Calculated properties

VTl3S4 (I-43m) by HSE06, on the structure from r2SCAN+rVV10, of the electrons alone, at long wavelengths => n_HSE06 2.670, HSE06 birefringence 0.000
MgSrLi2F6 (P1) by HSE06, on the structure from HSE06, of the electrons alone => n_HSE06 1.376, HSE06 birefringence 0.011